Simulation summary

With r2SCAN+U+rVV10, we obtain for Hg3CrO2F6 in C2/m a volume of 15.0 Å³/atom. With r²SCAN, we obtain for Cs2Cd3F8 in C2/m a nearest neighbours (Cd–F) of 2.21 Å and a nearest neighbours (Cs–F) of 2.88 Å.